[ωB97X-D3(BJ)] the gas-phase silylation Sc(acac)3 + SiH4 → Sc(SiH3)(acac)2 + Hacac, Hacac: acetylacetone (enol), acac: acetylacetonate: Sc-Si distance (new bond in the first product) = 2.71 Å, Sc-Si Mayer bond order (new bond in the first product) = 0.84, Hirshfeld charge on the Sc in the first product = 0.51 e, H-O distance (new bond in the second product) = 1.01 Å, H-O Mayer bond order (new bond in the second product) = 0.86